First-principles data

Crystal & Space group & Method & Bulk resistivity times mean free path along the axis where the product is largest [×10⁻¹⁶ Ω m²] \\
\hline
Pd3Au2Ga8 & Cmmm & r2SCAN meta-GGA & 16.5 \\
Mg2PdGa6 & C2/m & r2SCAN meta-GGA & 13.6 \\
ZrZnInGa & Pmmm & r2SCAN meta-GGA & 15.8 \\
Mg8Rh2Cu & C2/m & r2SCAN meta-GGA & 16.2 \\
LaNi2In & Pmma & r2SCAN meta-GGA & 21.1 \\
Mg2RuSn & P63/mmc & r2SCAN meta-GGA & 16.6 \\
MgPd5 & Cmmm & r2SCAN meta-GGA & 13.5 \\
Ca3Pt8As & R3m & r2SCAN meta-GGA & 26.9 \\
niobium indium carbide MAX phase & P6_3/mmc & r2SCAN meta-GGA & 23.7 \\
HfNb3Zn8 & P3m1 & r2SCAN meta-GGA & 35.8 \\
Cu6ZnSi & P-6m2 & r2SCAN meta-GGA & 11.1 \\
Ru5Ir7 & Cm & r2SCAN meta-GGA & 5.89 \\